First-principles data

We ran PET-OMat-S (machine-learned potential) on cubic GePb (No. 216) ((110)-plane biaxial strain: +2.25%) and found that its strain-induced change in total energy is 8.353 meV atom⁻¹ and its direction-averaged in-plane stress σip (positive for tension) is 1.747 GPa.
We ran PET-OMat-S (machine-learned potential) on cubic ordered Mg0.75Zn0.25O (No. 215) ((001)-plane biaxial strain: -1%) and found that its strain-induced change in total energy is 0.907 meV atom⁻¹ and its direction-averaged in-plane stress σip (positive for tension) is -1.222 GPa.
We ran SevenNet-l3i5 (machine-learned potential) on monoclinic AsBi4BrO4 (No. 12) (ε_biax = -3% in the (001) plane, all other strains zero) and found that its strain-induced change in total energy is 13.49 meV atom⁻¹ and its direction-averaged in-plane stress σip (positive for tension) is -3.801 GPa.
We ran SevenNet-0 (machine-learned potential) on Ga2O3 (Pbcn) (+2.4% biaxial strain in the (001) plane) and found that its strain-induced change in total energy is 11.84 meV atom⁻¹ and its direction-averaged in-plane stress σip (positive for tension) is 7.718 GPa.